DFT results

According to hybrid DFT (HSE06), a Cr_Ga center in ZnGaInO₄ (P2/m, #10) (ordered cations, ground-state configuration in each charge state) (remark: the supercell may bias an open shell's anisotropy; not checked against measurements) has a sensitivity of the defect formation energy to biaxial tensile strain in the (001) plane, charge state +2, electron chemical potential at the VBM of 96 meV/% and a ∂E_form/∂ε for [100] uniaxial loading with free lateral relaxation, tensile strain positive, charge +2, Fermi energy at the VBM of 2 meV/%. According to DFT (r2SCAN), the N_O-F_O associate in cubic In₂O₃ (most stable geometry for each charge state) (remark: the supercell may bias an open shell's anisotropy; not checked against measurements) has a min. slope of formation energy vs. (001) biaxial tensile strain across orientational variants of the defect, q = +1, E_F = VBM of -67 meV/%, a max. slope of formation energy vs. (001) biaxial tensile strain across orientational variants of the defect, q = +1, E_F = VBM of -33 meV/%, a rate of change of the formation energy with uniaxial-stress tensile strain along [110], q = +1, Fermi energy at the valence band edge, lowest value over orientations of -46 meV/% and a max ∂E_form/∂ε for [110] uniaxial stress, tension positive, maximum taken over orientations, charge state q = +1, ε_F = VBM of 1 meV/%. According to DFT (r2SCAN), a Mn_Hf center in ordered Hf₀.₅Zr₀.₅O₂ (Pc, #7) (ordered alloy, ground-state structure in each charge state) (remark: the supercell may bias an open shell's anisotropy; not checked against measurements) has a biaxial strain coefficient of the formation energy, (001) plane, tensile strain positive, charge state q = 0 of 54 meV/% and a strain coefficient of the formation energy for uniaxial stress along [100], tension positive, charge state q = 0 of -18 meV/%. At the DD-r2SCAN level, Na on Mg's site in MgO (Fm-3m) (in its lowest form at each charge) (remark: the supercell may bias an open shell's anisotropy; not checked against measurements) shows a biaxial strain coefficient of the formation energy, (001) plane, tensile strain positive, charge state q = 0 of -95 meV/%, a lowest slope of formation energy vs. tensile strain among defect orientations, uniaxial stress along [110], charge 0 of -45 meV/% and a highest slope of formation energy vs. tensile strain among defect orientations, uniaxial stress along [110], charge 0 of -44 meV/%.